DFT results

Calculations on the V(La)^× defect (next to 3 P and 3 S) in La8P4S3 (C2/m, #12) (30-atom host supercell, chemical potentials taken from the elemental phases) with mBEEF (remark: doubtful: it includes the strain energy of another functional's geometry) yield a formation enthalpy of 3.69 eV.
With r²SCAN, we obtain for the V(Ca)^× defect in Rb2CaMgSb2 (P-4m2, #115) (24-atom host supercell, chemical potentials taken from the elemental phases) a formation enthalpy of 3.91 eV.
Calculations on a neutral N interstitial in RhIn5 (Pmma) (24-atom cell, Rh-rich) with vdW-DF2 (remark: doubtful: it includes the strain energy of another functional's geometry) yield a formation enthalpy of 1.70 eV.
With HSE06, we obtain for manganese incorporated on the yttrium sublattice in beta-Y2Si2O7 (#12) (substituted fraction x = 1/6) a cell length a of 6.827 angstrom, a b lattice parameter of 8.830 angstrom, a lattice constant c of 4.708 angstrom, an average nearest-neighbor distance at the 6-coordinate dopant site of 2.060 angstrom and a change in cell volume per atom of -3.416 %.
With HISS, we obtain for the Te(At) defect (site 1 of 4) in CdAt3 (C2, #5) (1-in-24 replacement) a computed HOMO-LUMO energy gap ΔEHL of 1.554 eV, a net spin magnetic moment per cell of 1 μ_B and a maximum local spin moment of 0.546 μ_B.
With rSCAN, we obtain for the P(As) defect (site 1 of 2) in Al4As3Sb (I-42m, #121) (1-in-15 replacement) (remark: doubtful: it includes the strain energy of another functional's geometry) a substitutional energy of -0.13 eV.
Calculations on the V(Se)^× defect in Ba2CdSe2F2 (P-4m2, #115) (28-atom host supercell, chemical potentials taken from the elemental phases) with HSE06 (remark: doubtful: it includes the strain energy of another functional's geometry) yield a formation enthalpy of 3.28 eV.
Calculations on the V(Al)^× defect in Ni3Cu2Al (P-3, #147) (36-atom host supercell, chemical potentials taken from the elemental phases) with r2SCAN+rVV10 yield a formation enthalpy of 3.49 eV.